First-principles data

Formula, Case, Functional, Remark, "Shortest bond length of the N atom, to O, charge state +4 [Å]", "q_IAO(N), charge state +4 [e]"
"near-interfacial V_O defect with one N atom added, a-Al2O3 on a-InGaZnO4", distance from interface 2 into the amorphous InGaZnO4: 1.6 Å, HSE06, one site in one model, 1.279, -0.07